TiWCu [No. 129]; DFT-PBEsol; mean density of states in a window of roughly ±0.4 eV centred on E_F 0.549 states/eV per atom; G_H 93.54 GPa; Young's modulus E in the Hill approximation 242.5 GPa; elastic stiffness c11 322.2 GPa; elastic stiffness c12 154.3 GPa; elastic stiffness c13 128.5 GPa